* Ta₃Ba₇O₁₅ (P1, No. 1): r²SCAN hole effective mass along a 5.5 m₀, hole effective mass along a direction 22° from [011̄] 26 m₀, hole effective mass along a direction 22° from [11̄1̄] 48 m₀
* InHf₄C₂S (P6̄m2, No. 187): r²SCAN V_zz(S) 3.52 ×10²¹ V/m², asymmetry parameter of the electric field gradient at S 0.00, S quadrupolar coupling magnitude 5.91 MHz, highest S NQR frequency 2.96 MHz
* S phase (Al₂CuMg): r²SCAN Drude plasma energy ħΩ_p 6.49 eV, rms Fermi velocity ⟨v_F²⟩^(1/2) 9.92 ×10⁵ m/s, ρλ 12.3 ×10⁻¹⁶ Ω m², smallest principal plasma frequency 5.50 eV, highest plasma frequency ω_p in any direction 7.03 eV, ρλ along the most favorable axis 10.7 ×10⁻¹⁶ Ω m²
* Pd₆Fe₂Sb (Fmmm, No. 69): r²SCAN Drude plasma energy ħΩ_p 3.42 eV, rms Fermi velocity ⟨v_F²⟩^(1/2) 4.32 ×10⁵ m/s, ρλ 19.2 ×10⁻¹⁶ Ω m², smallest principal plasma frequency 2.30 eV, highest plasma frequency ω_p in any direction 4.26 eV, ρλ along the most favorable axis 12.5 ×10⁻¹⁶ Ω m²
* CaPaP₂O₈ (P1̄, No. 2): r²SCAN site-resolved magnetic moment (Pa) 0.83 Bohr magnetons
* Pu₂YRb₃S₆ (C2/m, No. 12): r2SCAN+rVV10 mean Bader charge on rubidium atoms 0.80 e, mean Bader charge on yttrium atoms 2.03 e, mean Bader charge on plutonium atoms 1.83 e, mean Bader charge on sulfur atoms -1.35 e
* ZnAgF₃ (R3̄, No. 148): r²SCAN Ag 4d electron count per atom (filled states) 10, occupied Ag 4d band centre relative to the VBM -0.80 eV, Zn 3d electron count per atom (filled states) 10, occupied Zn 3d band centre relative to the VBM -4.10 eV, F 2p electron count per atom (filled states) 5.8, occupied F 2p band centre relative to the VBM -3.93 eV
* Fe₃RbP₃O₈F₆ (C2/c, No. 15): r2SCAN+U ⟨V_Bader⟩(Rb) 25.8 Å^3, ⟨V_Bader⟩(Fe) 9.9 Å^3, ⟨V_Bader⟩(P) 2.9 Å^3, ⟨V_Bader⟩(O) 16.4 Å^3, ⟨V_Bader⟩(F) 15.4 Å^3
* Ga₂RhSr₆ (P6̄2m, No. 189): r²SCAN closest Sr–Rh contact distance 3.09 Å, closest Sr–Ga contact distance 3.47 Å
* Al₂₂GdO₃₄ (P1̄, No. 2): r²SCAN incompressibility 166 GPa
* CaLaCuAl7 (P4mm): r²SCAN volume-normalized absorption cross section of a small nanosphere in water (400–700 nm) 11 μm²/μm³, volume-normalized absorption cross section of a small nanosphere in water (700–1350 nm) 4.1 μm²/μm³
* Sn₆PbCe₂La (Cmmm, No. 65): r²SCAN La 5d projected DOS at the Fermi level (states/eV per La atom) 0.27, La 4f projected DOS at the Fermi level (states/eV per La atom) 0.15, Ce 5d projected DOS at the Fermi level (states/eV per Ce atom) 0.41, Ce 4f projected DOS at the Fermi level (states/eV per Ce atom) 0.68, Pb 6s projected DOS at the Fermi level (states/eV per Pb atom) 0.044, Pb 6p projected DOS at the Fermi level (states/eV per Pb atom) 0.20